Simulation summary

GaAlS3 (Cmc21, No. 36) was studied in r²SCAN+D3(BJ), where its reciprocal of the direction-averaged inverse hole effective mass equals 1.054 m_0. Within rev-vdW-DF2, Te6As3P5 (Pm, No. 6) is found to have a formation energy per atom of 0.13 eV per atom. Within r2SCAN meta-GGA, SrNi4O8 (R-3m, No. 166) (remark: doubtful: the cell is unstable against strain in DFT) is found to have an elastic tensor component C44 of 23.95 GPa and a νH of 0.290. Within DFT-LDA, a Ga substitutional on Ge (GaGe) (next to 4 Ir and 5 Ni) in IrNi3Ge2 (Pmc21, No. 26) (on 1 of 8 sublattice sites) is found to have a D(E) averaged from about 0.4 eV below to about 0.4 eV above EF of 0.495 states/eV per atom.